[r²SCAN] monoclinic As₂O₈SrZr (No. 12) (remark: without LO-TO splitting): highest optical phonon frequency at Γ = 948 cm^-1
[r²SCAN] orthorhombic S₃SeSn₂ (No. 46): unit-cell edge length a = 7.532 Å, lattice parameter b = 10.55 Å, c-axis lattice parameter = 7.418 Å, mass density = 4.651 g/cm^3, mean nearest-neighbor separation = 2.600 Å, d_min(S–first shell) = 2.579 Å
[PBEsol] rhombohedral Be₂Mg₂Se₃Te (No. 160), uniaxial strain ε = +2% along [1-100]: volume = 22.9 Å^3/atom
[PBEsol] tetragonal Rh₆TaV (No. 123): lowest ω_opt(Γ) (< 0 if imaginary) = 113.6 cm^-1, 300 K lattice-scattering resistivity in the basal plane = 9.919 micro-ohm cm, phonon resistivity ρ_ph parallel to c at T = 300 K = 9.777 micro-ohm cm, electron-phonon interaction constant lambda = 0.261, electron mean free path at 300 K = 11.34 nm
[WC] Zn2Cd3SSe4 (Imm2): electron effective mass = 0.07 mₑ
[PET-OMAD-S (machine-learned potential)] CGeSi4 (Imm2): Debye temperature derived from elastic moduli = 553.7 K
[PBEsol] VMo2AlC2 (P63/mmc): resistivity ρ at 300 K = 28.3 micro-ohm cm
[sX-LDA] hexagonal BePRb (No. 194): calculated minimum vertical band gap = 1.115 eV
[SevenNet-0+D3(BJ) (machine-learned potential)] tetragonal LaNbO₈Zr₂ (No. 82) (remark: without LO-TO splitting): highest optical phonon frequency at Γ = 756 cm^-1
[r2SCAN+rVV10] α-tellurium dioxide (No. 92), uniaxial strain ε = -1.2% along [100]: ΔE vs. the undeformed cell = -0.046 meV atom⁻¹, σ_uniaxial (tensile > 0) = 0.059 GPa
[PBEsol] rhombohedral AlGa₃N₃Sb (No. 160): volume = 14.7 Å^3/atom
[PBEsol] tetragonal Al₃Co₄In₃Ni₂ (No. 139): net spin moment = 0.15 μB/atom
[r²SCAN] rhombohedral AlN₂Sc (No. 166), shear strain of +4.5% between the [1-100] and [11-20] directions: ΔE vs. the undeformed cell = 11.10 meV atom⁻¹, shear component of the stress tensor = 8.017 GPa
[PET-OMat-S+D3(BJ) (machine-learned potential)] orthorhombic Cd₃Hg₂Te₅ (No. 44): lowest ω_opt(Γ) (< 0 if imaginary) = 14.52 cm^-1, average κ_L at 300 K = 0.998 W/m·K, mean phonon thermal conductivity κ_ph at 300 K, excluding phonon-isotope scattering = 1.002 W/m·K
[HSE06] rhombohedral lithium hydride (No. 160), -4.5% biaxial strain in (0001), no Poisson relaxation: calculated energy gap = 4.18 eV
[r²SCAN] tetragonal Cl₂LiRb (No. 129), uniaxial strain ε = +0.8% along [001]: unit-cell edge length a = 4.763 Å, c-axis lattice parameter = 9.233 Å, mass density = 2.589 g/cm^3, mean nearest-neighbor separation = 2.622 Å, d_min(Rb–first shell) = 3.307 Å, longest Rb–neighbour distance in the first coordination sphere = 3.935 Å